DFT results

Co3In2O8 (C2/m), neutral In_i, vs. pure elements, 26 atoms/cell
functional: LDA
remark: doubtful: it includes the strain energy of another functional's geometry
energy of formation: 1.66 eV

In3PAsSb (Pm), neutral P_As (site 2 of 2), vs. pure elements, 24 atoms/cell
functional: HSE06
remark: doubtful: it includes the strain energy of another functional's geometry
energy of formation: 0.21 eV

Y3NiAl3 (P-1), neutral Al vacancy (next to 2 Al and 3 Ni), 28-atom cell, from the pure elements
functional: MACE-MPA-0 (machine-learned potential)
energy of formation: 2.07 eV

La2AsTe (R-3m), neutral H_i, vs. pure elements, 28 atoms/cell
functional: r2SCAN+D3(BJ)-ATM
energy of formation: -0.14 eV

SrZn2F6 (C2/m), neutral V_Zn, vs. pure elements, 36 atoms/cell
functional: vdW-DF-C09
energy of formation: 8.00 eV

InSnBi (P3m1), neutral Bi vacancy, 27-atom cell, from the pure elements
functional: SevenNet-l3i5 (machine-learned potential)
energy of formation: -0.06 eV

NbRuFePt (Pmmm), neutral V_Ru, vs. pure elements, 32 atoms/cell
functional: r²SCAN
energy of formation: 1.92 eV

Mg2PtGaO6 (R3), neutral V_O (site 1 of 2), vs. pure elements, 40 atoms/cell
functional: optB88-vdW
remark: doubtful: it includes the strain energy of another functional's geometry
energy of formation: 2.70 eV

TiRhCuAl (F-43m), neutral Ti vacancy, 32-atom cell, from the pure elements
functional: r2SCAN+D3(BJ)
energy of formation: 2.28 eV

Ga6P3As2Sb (Pmm2), neutral Sb_P (site 2 of 3), vs. pure elements, 24 atoms/cell
functional: HSE06
remark: doubtful: it includes the strain energy of another functional's geometry
energy of formation: 0.78 eV

BaLaNO (Pmc21), neutral V_O, vs. pure elements, 32 atoms/cell
functional: r2SCAN+D3(BJ)-ATM
remark: doubtful: it relaxed to a cell whose proportions differ from the given one's by over 8%
energy of formation: 6.20 eV

Zr5Si2As (Fmmm), neutral V_As, vs. pure elements, 32 atoms/cell
functional: PET-OMat-S (machine-learned potential)
energy of formation: 4.74 eV

Ti6FeGe2 (P-62m), neutral Fe_Ge, vs. pure elements, 27 atoms/cell
functional: r²SCAN
remark: doubtful: the cell isn't fully relaxed
energy of formation: 2.30 eV

In6P2As3Sb (P1), neutral Sb-on-As antisite (site 1 of 3), 24-atom cell, from the pure elements
functional: PET-OMat-S+D3(BJ) (machine-learned potential)
energy of formation: 0.45 eV

RuCu3Al4 (P4/mmm), neutral Cu_Ru, vs. pure elements, 32 atoms/cell
functional: HSE06
remark: doubtful: it includes the strain energy of another functional's geometry
energy of formation: 1.25 eV

GaAl3P2As2 (R3m), neutral F interstitial, 32-atom cell, from the pure elements
functional: HSE06
remark: doubtful: it includes the strain energy of another functional's geometry
energy of formation: -1.50 eV

ordered Cd0.125Zn0.875S0.875Se0.125 (Pm), neutral V_S (site 1 of 7), vs. pure elements, 32 atoms/cell
functional: PBEsol+D3(BJ)
remark: doubtful: it includes the strain energy of another functional's geometry
energy of formation: 4.66 eV

MgSc3O (Pm-3m), neutral V_Sc, vs. pure elements, 40 atoms/cell
functional: HSE06
remark: doubtful: it includes the strain energy of another functional's geometry
energy of formation: 1.26 eV

ZrNi4Ga (F-43m), neutral Zr_Ni, vs. pure elements, 24 atoms/cell
functional: LDA
remark: doubtful: it includes the strain energy of another functional's geometry
energy of formation: 0.79 eV

La3SeO3 (R-3), neutral La_i, vs. pure elements, 28 atoms/cell
functional: HSE06
remark: doubtful: it includes the strain energy of another functional's geometry
energy of formation: 4.47 eV

Li2CrF6 (P42/mnm), neutral V_Li, vs. pure elements, 36 atoms/cell
functional: r²SCAN
remark: doubtful: it includes the strain energy of another functional's geometry
energy of formation: 6.40 eV

YAlSi (P31m), neutral B_i, vs. pure elements, 27 atoms/cell
functional: r²SCAN
energy of formation: 0.53 eV

TiAlTa2C4 (P2/m), neutral V_Ta (site 2 of 2), vs. pure elements, 32 atoms/cell
functional: r2SCAN-L
remark: doubtful: it includes the strain energy of another functional's geometry
energy of formation: 6.38 eV

CaAu2Zn5 (Immm), neutral Au_Zn (10-fold site), vs. pure elements, 24 atoms/cell
functional: r²SCAN
energy of formation: -0.27 eV

MnFe14Co (Cmmm), neutral V_Fe (site 3 of 6), vs. pure elements, 32 atoms/cell
functional: MACE-MPA-0 (machine-learned potential)
energy of formation: 2.02 eV

Ni3Bi2Se2 (I213), neutral V_Ni, vs. pure elements, 28 atoms/cell
functional: rMS-RPBEl
remark: doubtful: it includes the strain energy of another functional's geometry
energy of formation: 0.42 eV

Rb4MnBr6 (R-3c), neutral V_Br, vs. pure elements, 44 atoms/cell
functional: r2SCAN+rVV10
remark: doubtful: it includes the strain energy of another functional's geometry
energy of formation: 4.32 eV

Y3Sc5N8 (Cm), neutral Sc vacancy (site 1 of 5), 32-atom cell, from the pure elements
functional: BEEF-vdW
remark: doubtful: it includes the strain energy of another functional's geometry
energy of formation: 8.97 eV

In3GaSb4 (P-4m2), neutral Sb interstitial, 32-atom cell, from the pure elements
functional: mBEEF
remark: doubtful: it includes the strain energy of another functional's geometry
energy of formation: 2.61 eV

BaYAgSSe2 (Cmcm), neutral Y-on-Ba antisite, 36-atom cell, from the pure elements
functional: r²SCAN
energy of formation: 2.37 eV

ZrCo3Ni3Ge6 (P31m), neutral V_Ni, vs. pure elements, 39 atoms/cell
functional: MACE-MPA-0 (machine-learned potential)
energy of formation: 0.79 eV

Mo6PtAl (P-4m2), neutral Mo_Pt, vs. pure elements, 32 atoms/cell
functional: optB88-vdW
remark: doubtful: it includes the strain energy of another functional's geometry
energy of formation: 0.83 eV